the reaction cyclo[CH2CH2CH2CH2CH2CH2CHCH]* → cyclo[CH2CH2CH2CHCH2CH2CHCH]* + H* on Al-terminated θ-CuAl2(001) was studied in optB88-vdW//rev-vdW-DF2 (remark: the same calculation in rev-vdW-DF2 missed its lab check), where its activation barrier from the adsorbed reactant equals 1.94 eV and its energy of the transition state relative to the gas-phase reactant equals 0.65 eV. the surface reaction cyclo[CCHCHCHCHCH](ads) → cyclo[CCCHCHCHCH](ads) + H(ads) on Rh(111) was studied in optB88-vdW//rev-vdW-DF2 (remark: the same calculation in rev-vdW-DF2 missed its lab check), where its activation barrier from the adsorbed reactant equals 0.94 eV. the reaction Ru(dmpd)2* → Ru(CH3C(CH2)CHC(CH2)CH2)(dmpd)* + H* on Ru(10-15) (dmpd: 2,4-dimethylpentadienyl) was studied in r2SCAN+rVV10//rev-vdW-DF2 (remark: the same calculation in rev-vdW-DF2 missed its lab check), where its activation barrier from the adsorbed reactant equals 0.68 eV and its energy of the transition state relative to the gas-phase reactant equals -4.66 eV. the reaction Mo((CH3)3CN)2* → Mo((CH3)3CN)* + (CH3)3CN* on Si-terminated hexagonal MoSi2(10-11) was studied in rev-vdW-DF2 (remark: this method missed its lab check), where its activation barrier from the adsorbed reactant equals 0.63 eV.